Computed values

compound & space group & functional & remark & result \\
\hline
TeSe & P1 & r2SCAN+rVV10 & - & rms displacement along one axis at 298 K (Te) 0.117 Å; rms displacement along one axis at 298 K (Se) 0.123 Å \\
Np$_2$LiI$_8$ & P-1 & r2SCAN+rVV10 & - & mean Bader charge (Li) 0.91 e; mean Bader charge (Np) 1.85 e; mean Bader charge (I) -0.58 e \\
CeLaH$_2$S$_2$ & P-6m2 & r2SCAN & - & mean electron effective mass 0.64 electron masses \\
Al6C3N2 & R-3m & r2SCAN with HSE06 band edges & With the donors and the acceptors in one growth, its two limits cross, so at every Fermi level some native defect's formation energy is below zero, and by these energies the crystal would disorder or decompose in that growth & p type limit above valence band 0.95 eV; n type limit below conduction band 0.01 eV \\
ScPd2Ga on Ga2AsP(001) & - & r2SCAN with HSE06 band edges & this method failed its lab check & electron barrier 0.70 eV; hole barrier 1.10 eV \\
Cd$_4$HgTe$_5$ & R3m & r2SCAN+rVV10 & - & field gradient Vzz (Hg) -0.37 ×10²¹ V/m²; field gradient's asymmetry (Hg) 0.00; quadrupole coupling size (Hg) 3.48 MHz; highest NQR line (Hg) 1.74 MHz \\
Cu$_4$MnSc$_5$ & P4/mmm & r2SCAN + SOC & - & magnetic anisotropy constant 0.029 MJ/m³; magnetic anisotropy energy 0.032 meV per magnetic atom \\
EuHg3 & P63/mmc & r2SCAN & - & field gradient Vzz (Hg) 9.26 ×10²¹ V/m²; field gradient's asymmetry (Hg) 0.12 \\